With r2SCAN, we obtain for an ordered alloy formed by replacing 1 out of every 8 P atoms with Si in indium(III) phosphide (InP) (F-43m, No. 216) (neutral In8P7Si cell of symmetry F-43m, in tension along [111], other stresses relaxed) a true stress at 1% tensile strain of 0.82 GPa, a true stress at 2.5% tensile strain of 2.10 GPa, a true stress at 5% tensile strain of 4.42 GPa, a true stress at 7.5% tensile strain of 6.75 GPa, a true stress at 10% tensile strain of 8.93 GPa and a true stress at 12.5% tensile strain of 10.7 GPa.

Calculations on the aqueous equilibrium [Ag(C2H8N2)(H2O)2]⁺ ⇌ [Ag(C2H8N2)(OH)] + H2O + H⁺ (ligand, in any protonation state: ethylenediamine) with ωB97M-V/C-PCM//B3LYP-D4 with no outer waters and a literature proton hydration energy (remark: the same calculation in ωB97M-V/SMD missed its lab check) yield an acidity constant pK_a at 25 °C of 13.5.

With DD-PBE0 on HSE06 geometries, we obtain for the (N_O + N_O) complex in monoclinic zirconium dioxide (charge -1, spin 1/2, on the O site with 4 Zr at a mean 2.21 Å and the O site with 4 Zr at a mean 2.21 Å, about Ci symmetry, nucleus: O with 4 Zr at 2.15 to 2.30 Å, 2.79 Å from the atom with the most spin, mean of 2 alike) (remark: this charge is never the stable one; the sign means little, as η is near 1) an electric quadrupole interaction constant eQV_zz/h of O-17 of 0.66 MHz.

Calculations on La on W's site in W2C (P-31m) (rich limits set by the pure elements or spontaneous vacancies, ignoring other compounds) with RPBE on r2SCAN geometries (remark: not checked against measurements) yield a La impurity formation energy in the W-rich limit, referenced to bulk La of 3.01 eV and a La impurity formation energy in the C-rich limit, referenced to bulk La of 2.96 eV.

Calculations on the reaction Cu(P(CH3)3)(Cp)* → Cu(cyclo[CCHCHCHCH])(P(CH3)3)* + H* on Al-terminated θ-CuAl2(001) precovered with 6.0 C2H5 per nm² (1.83 nm² cell) with optB88-vdW//rev-vdW-DF2 (remark: the same calculation in rev-vdW-DF2 missed its lab check on clean surfaces' barriers; the surface itself rearranges; it may split as it lands; the barrier may be too high, as the path starts above the reactants' lowest state; the layer rearranges into a higher form than its reference, and a lower one may exist; the search may have missed a lower arrangement of the layer) yield a reaction barrier measured from the adsorbed reactant of 3.08 eV.

Calculations on N diffusion into the Al-terminated Al3Ti(110) surface (1.4 N atoms/nm², from its most stable site on the surface to that up to 2.15 Å deep) with r2SCAN+rVV10 on rescaled rev-vdW-DF2 geometries (remark: not checked against measurements) yield a ZPE-uncorrected overall barrier of 1.10 eV.

Calculations on a Zn atom (bonded to 2 C, and to O and 2 Zn of the surface) of intact adsorbed ZnEt2 on hydroxylated wz-ZnO(0001) (5.6 μ-OH nm⁻²) (coverage 0.92 per nm²) with PBEsol ΔSCF on r2SCAN+rVV10 geometries (remark: its lab check passed, but had no case like this; the slab has an unscreened polarization field; the slab's own field lowers the top's lines by roughly 0.2 eV against the substrate's; its calibration, in a metal, may not carry over; at best metastable, as a reacted form is lower; a bond of the surface opens) yield a Zn 2p3/2 core ionization energy (relative to the vacuum level of the surface with no adsorbate, calibrated using one experimental peak) of 1025.10 eV.

With DD-r2SCAN, we obtain for F on C's site next to Ti on Si's site in 4H-SiC (P63mc) (in its lowest form at each charge) (remark: its two charges lie on unlike sites or axes; not checked against measurements) a transition level ε(+1/0) measured from the VBM of 2.13 eV, a d(ET − EV)/dp, +1/0 level of 15 meV/GPa and a linear pressure coefficient of E_CBM − ε(+1/0) of -12 meV/GPa.

With rev-vdW-DF2, we obtain for SiCl2OC(CH3)(CHC(CH3)(O)) adsorbed on Co/Si-terminated CoSi2(110) a r_max(C–O), adsorbate-internal bonds of 1.50 angstrom, a d_O–Si of the adsorbed species of 1.80 angstrom and a d_Si–Cl of the adsorbed species of 2.10 angstrom.

Calculations on a cluster of 5 nickel atoms on hydroxylated monoclinic HfO2(-111) with 2.3 terminal OH per nm² and 2.3 bridging OH per nm² (lowest flat-lying form) with r2SCAN+rVV10 yield a shortest intracluster Ni–Ni distance of 2.23 angstrom, a shortest adsorbate–O(surface) distance of 1.89 angstrom, an overall charge state of the cluster from Bader charge analysis of 0.45 e, a net spin magnetisation of the cluster by Hirshfeld partitioning of 4.1 μ_B and an energy to detach the cluster from the support with its shape held frozen (positive if bound) of 5.94 eV.

Calculations on initially unpassivated silicon (111), 2×2 adatom model with rest atoms, after adsorbing 10.4 chlorine atoms per nm² (1.53 nm² cell) with r2SCAN+rVV10 (remark: a rebuilt layer, which a real surface needn't reach; this method missed its lab check on level shifts) yield a surface-modification-induced change in vacuum level relative to the electrostatic potential at the slab center of 0.97 eV.

Calculations on an As vacancy in the interfacial region between Al2O3 and the Ga-terminated GaAs(001) substrate (4.7 Å into the GaAs from interface 1, the upper cation-terminated (001) face of GaAs against Al2O3, at a site bonded to 4 Ga) with r2SCAN (remark: one site in one model; a metastable level in HSE06; the defect moves or rebonds away from this site; the same calculation in HSE06 missed its lab check) yield a thermodynamic charge-state transition energy (-1/-2) from the valence band top of GaAs of 0.74 eV and a thermodynamic charge-state transition energy (-2/-3) from the valence band top of GaAs of 0.60 eV.